## 4H-carborundum (P6_3mc), complex of Si on the C site and a F interstitial, 4H polytype, charge 0, spin 1/2, on the hexagonal site of C, about Cs symmetry, nucleus: Si with 3 C at 1.84 to 1.86 Å and 1 Si at 2.24 Å, 2.24 Å from the atom with the most spin
DD-PBE0 on HSE06 geometries results
remark: this charge is never the stable one; the isotropic part lacks core polarization
²⁹Si isotropic hf coupling (Axx + Ayy + Azz)/3: -90.3 MHz
axial spin-dipolar term b of the ²⁹Si A-tensor (A∥ = a_iso + 2b): -36.1 MHz